According to GGA-PBEsol, AuZn3SbO6 [R-3c, No. 167] has a volumetric mass density of 7.351 g/cm³, a mean nearest-neighbour distance of 1.961 angstrom, a length of lattice vector a of 8.857 angstrom, a unit-cell parameter c of 12.19 angstrom and a ⟨d⟩ from the Au site to its 6 NNs of 2.513 angstrom. At the PBE+D3(BJ) level, the Li-Cu compound LiCu3 [I4/mmm, No. 139] shows a N(E) within ~0.2 eV of E_F of 0.294 states/eV per atom and an average Fermi velocity of 9.022 10⁵ m/s. According to GGA-PBE, a two-dimensional crystal of GeSSe (uniaxial strain of -2.4% in the sheet plane, transverse to the shortest primitive vector) has a mean nearest-neighbour distance of 2.457 angstrom, a separation of the outermost nuclei along the surface normal of 2.927 angstrom, a minimum distance from Se to its nearest neighbors of 2.534 angstrom, a maximum first-shell Se–neighbour separation r_max of 2.558 angstrom and a lateral strain ε_lat (in-plane) of 0.912 %. According to GFN1-xTB (tight binding), NbWS3Se [P3m1, No. 156] (remark: without LO-TO splitting) has a highest-frequency Γ mode without LO–TO splitting of 433 cm^-1. According to r²SCAN, InGaAsSb [P3m1, No. 156] (shear strain of +4.5% between the [0001] and [1-100] directions) (remark: without LO-TO splitting) has a highest-frequency Γ mode without LO–TO splitting of 238 cm^-1. According to r²SCAN, Mg2CdGe3O6 [Cm, No. 8] (at 3 GPa) has a calculated E_g (direct) of 1.994 eV. According to optB88-vdW, Mg4As2S [P4/mmm, No. 123] has a N(E) within ~0.2 eV of E_F of 0.401 states/eV per atom. According to GGA-PBE, praseodymium cobalt antimonide (PrCoSb) [Amm2, No. 38] has a length of lattice vector a of 4.394 angstrom, a b of 12.69 angstrom and a unit-cell parameter c of 7.301 angstrom. At the GGA-PBE level, the Nb-Al compound NbAl2 [Fddd, No. 70] shows a volumetric mass density of 4.815 g/cm³, a mean nearest-neighbour distance of 2.745 angstrom, a length of lattice vector a of 5.152 angstrom, a b of 8.472 angstrom, a unit-cell parameter c of 9.282 angstrom and a ⟨d⟩ from the Al site to its 14 NNs of 2.998 angstrom. According to optB88-vdW, Ge4SSeTe2 [Pm, No. 6] (-0.8% biaxial strain parallel to (001)) has a calculated E_g (direct) of 0.627 eV. According to r²SCAN, barium lanthanum nickel oxide (Ba3LaNiO6) [R-3c, No. 167] has a magnetic moment of 0.09 μB per atom. At the GGA-PBE level, B2NSb [P3m1, No. 156] shows a D(E_F) of 0.241 states/eV per atom and an average Fermi velocity of 3.915 10⁵ m/s. At the WC level, B3 magnesium oxide (constrained to the ZnO lattice) shows a Hill-averaged shear modulus G_H of 40.55 GPa, a polycrystalline Young's modulus (Hill) of 110.3 GPa, an elastic stiffness constant C11 of 150.9 GPa, an elastic stiffness constant C12 of 122.2 GPa and an elastic stiffness constant C44 of 78.70 GPa. As measured, unstrained MgO (Fm-3m) has a Young's modulus of 300 GPa (298 K). As measured, unstrained MgO (periclase, Fm-3m) has a shear modulus of 132 GPa (298 K, polycrystalline average). According to GGA-PBE, RuPdNi2Ge4 [Pm] has a formation enthalpy of -0.26 eV per atom. At the r²SCAN level, Si2CO6 [C222, No. 21] (remark: doubtful) shows a reciprocal of the direction-averaged inverse hole effective mass of 2.426 m0. According to SevenNet-l3i5 (machine-learned potential), tantalum tungsten molybdenum phosphide (TaWMo2P4) [P-6m2, No. 187] has a formation enthalpy of -0.23 eV per atom.